DFT results

Within LAK, Ti2RuNiAl2 (space group P-6m2, #187) (remark: doubtful: it includes the strain energy of another functional's geometry) is found to have a ΔHf of -0.51 eV per atom.
Within DFT (PBEsol), SrHe2TiF6 (space group Fm-3m, #225) is found to have a ΔHf of -2.93 eV per atom.
AlSc2In (space group Cmcm) was studied in DFT (r2SCAN), where its ΔHf equals -0.49 eV per atom.
Ru3Pd3Ge2Si (space group P-6, #174) was studied in r²SCAN+SOC (remark: doubtful: it includes the strain energy of another functional's geometry), where its ΔHf equals -0.22 eV per atom.
Zr2RuSi2 (space group Immm, #71) was studied in MACE-MPA-0 (machine-learned potential), where its ΔHf equals -0.92 eV per atom.
Within r²SCAN+D3(BJ)-ATM, TaTi2MoP4 (space group Pmm2, #25) is found to have a ΔHf of -1.03 eV per atom.
Be3ZnSe4 (space group P-43m, #215) was studied in PET-OMAD-S (machine-learned potential), where its ΔHf equals -0.76 eV per atom.
NbRuCu2 (space group P4/mmm, #123) was studied in DFT (PBEsol), where its ΔHf equals 0.00 eV per atom.
ZrGa2In (space group P4/mmm, #123) was studied in hybrid DFT (HSE06), where its ΔHf equals -0.39 eV per atom.
Within TM, TiTaW4 (space group Cmmm, #65) is found to have a ΔHf of -0.08 eV per atom.
Within DFT (PBEsol), Ba3BN3 (space group P4/mmm, #123) is found to have a ΔHf of -0.89 eV per atom.
Within PET-MAD-S 1.6 (machine-learned potential), YGaP2 (space group P-4m2, #115) is found to have a ΔHf of -0.75 eV per atom.
Li2MoBr6 (space group R-3) was studied in r²SCAN+rVV10, where its ΔHf equals -1.35 eV per atom.
Within revTPSS, Cd3ZnO4 (space group Cmmm) (remark: doubtful: it includes the strain energy of another functional's geometry) is found to have a ΔHf of -1.08 eV per atom.
Within PET-OMat-S (machine-learned potential), Sc5TiW2Zn4 (space group I4mm) is found to have a ΔHf of -0.12 eV per atom.
Within DFT (r2SCAN), MgSnPbTe3 (space group Imm2, #44) is found to have a ΔHf of -0.56 eV per atom.